Simulation summary

| compound | symmetry | system | functional | remark | result |
|---|---|---|---|---|---|
| Fe$_{2}$Ga$_{2}$Te$_{5}$ | P-3m1, no. 164 | - | rVV10 | not the ground state | density of states within about 0.2 eV of the Fermi level 1.079 states/eV per atom; spin polarisation near the Fermi level -65.58 %; largest spin moment on one atom 2.632 μB |
| Au$_{8}$Li | I4/mmm, no. 139 | - | HISS | - | density of states within about 0.2 eV of the Fermi level 0.228 states/eV per atom |
| antiperovskite Sc$_{3}$InN | Pm-3m, no. 221 | at 6 GPa | HSE06 hybrid DFT | - | density of states within about 0.2 eV of the Fermi level 0.356 states/eV per atom |
| HfIr3 | Pm-3m | - | DFT (PBEsol) | - | density of states within about 0.2 eV of the Fermi level 0.693 states/eV per atom; mean Fermi velocity 5.046 10⁵ m/s; shear modulus (Hill average) 170.3 GPa; Young's modulus (Hill average) 431.1 GPa; elastic constant C11 453.5 GPa; elastic constant C12 233.8 GPa |
| BaSrRu$_{2}$O$_{6}$ | Imm2, no. 44 | +0.75% uniaxial strain along [001] | r2SCAN meta-GGA | - | density of states within about 0.2 eV of the Fermi level 0.250 states/eV per atom; spin polarisation near the Fermi level -82.96 %; largest spin moment on one atom 1.410 μB; energy relative to the unstrained cell 0.433 meV/atom; uniaxial stress, positive in tension 1.666 GPa |
| CsRbBi$_{3}$ | Fmmm, no. 69 | - | MVS | - | density of states within about 0.2 eV of the Fermi level 0.090 states/eV per atom |
| L12 Ni$_{3}$Si | - | -1% biaxial strain in the (110) plane | HSE06 hybrid DFT | - | density of states within about 0.2 eV of the Fermi level 0.319 states/eV per atom; mean Fermi velocity 1.967 10⁵ m/s; energy relative to the unstrained cell 2.859 meV/atom; mean in-plane stress, positive in tension -4.477 GPa |
| Mn$_{2}$Au$_{3}$ | I4/mmm, no. 139 | +1% biaxial strain in the (001) plane | DFT (PBEsol) | - | density of states within about 0.2 eV of the Fermi level 0.437 states/eV per atom; spin polarisation near the Fermi level -26.59 %; largest spin moment on one atom 3.806 μB; orbital moment of the most magnetic element -0.008 μB; energy relative to the unstrained cell 1.592 meV/atom; mean in-plane stress, positive in tension 1.727 GPa |
| Sr$_{2}$HfZrSb$_{4}$ | P2/m, no. 10 | - | DFT-LDA | - | density of states within about 0.2 eV of the Fermi level 0.218 states/eV per atom |
| Zr$_{2}$Mo$_{2}$C$_{3}$N | R-3m, no. 166 | - | SCAN+rVV10 | - | density of states within about 0.2 eV of the Fermi level 0.353 states/eV per atom |
| HfGe2 | Cmcm | +1% uniaxial strain along [001] | DFT (PBEsol) | - | density of states within about 0.2 eV of the Fermi level 0.279 states/eV per atom; energy relative to the unstrained cell 0.924 meV/atom; uniaxial stress, positive in tension 1.651 GPa |
| HfMnCoPt | Pmmm | - | DFT (PBEsol) | - | density of states within about 0.2 eV of the Fermi level 0.620 states/eV per atom; mean Fermi velocity 3.651 10⁵ m/s; spin polarisation near the Fermi level -65.26 %; largest spin moment on one atom 3.070 μB; orbital moment of the most magnetic element 0.013 μB; shear modulus (Hill average) 85.39 GPa |
| Ba$_{3}$SrMg$_{4}$ | P4/mmm, no. 123 | - | HSE12s | - | density of states within about 0.2 eV of the Fermi level 0.731 states/eV per atom |
| Fe$_{3}$Pd | Immm, no. 71 | - | DFT (PBEsol) | - | density of states within about 0.2 eV of the Fermi level 0.820 states/eV per atom; mean Fermi velocity 3.296 10⁵ m/s; spin polarisation near the Fermi level -58.58 %; largest spin moment on one atom 2.691 μB; orbital moment of the most magnetic element 0.050 μB |
| FeCo$_{2}$Rh | I-4m2, no. 119 | - | r2SCAN meta-GGA | - | density of states within about 0.2 eV of the Fermi level 0.703 states/eV per atom; mean Fermi velocity 3.944 10⁵ m/s; spin polarisation near the Fermi level -58.44 %; largest spin moment on one atom 3.078 μB |
| Ta$_{4}$Ti$_{5}$ | I4/mmm, no. 139 | - | SG4 | - | density of states within about 0.2 eV of the Fermi level 1.891 states/eV per atom |
| MgLaAgGa$_{2}$ | I-4m2, no. 119 | - | optB88-vdW | - | density of states within about 0.2 eV of the Fermi level 0.498 states/eV per atom |
| NbSn$_{2}$Se$_{2}$S$_{4}$ | C2/m, no. 12 | -1.5% biaxial strain in the (001) plane | HSE06+D3(BJ) | - | density of states within about 0.2 eV of the Fermi level 0.148 states/eV per atom; energy relative to the unstrained cell 3.572 meV/atom; mean in-plane stress, positive in tension -1.855 GPa |
| Cd$_{4}$SnS$_{2}$Se$_{3}$ | R-3m, no. 166 | on the lattice of Pb4SnS2Se3 | DFT (PBEsol) | - | density of states within about 0.2 eV of the Fermi level 0.147 states/eV per atom |
| Mn$_{6}$AlGe | P-6m2, no. 187 | - | r2SCAN meta-GGA | not the ground state | density of states within about 0.2 eV of the Fermi level 0.733 states/eV per atom; spin polarisation near the Fermi level -35.43 %; shear modulus (Hill average) 67.59 GPa; Young's modulus (Hill average) 144.6 GPa; elastic constant C11 132.6 GPa; elastic constant C12 15.66 GPa |
| In$_{2}$B$_{2}$NAs$_{3}$ | Amm2, no. 38 | at 3 GPa | MVS | doubtful | density of states within about 0.2 eV of the Fermi level 0.368 states/eV per atom |
| Au2CuPbTe4 | I-42m | - | HSE06 hybrid DFT | - | density of states within about 0.2 eV of the Fermi level 0.389 states/eV per atom |
| Ti$_{3}$NbRu$_{2}$ | P4/mmm, no. 123 | - | HSE06 hybrid DFT | - | density of states within about 0.2 eV of the Fermi level 0.539 states/eV per atom; shear modulus (Hill average) 93.13 GPa; Young's modulus (Hill average) 241.2 GPa; elastic constant C11 400.0 GPa; elastic constant C12 115.0 GPa; elastic constant C13 121.6 GPa |
| Ge$_{3}$SiC$_{4}$ | Pm, no. 6 | - | DFT (PBEsol) | - | density of states within about 0.2 eV of the Fermi level 0.209 states/eV per atom |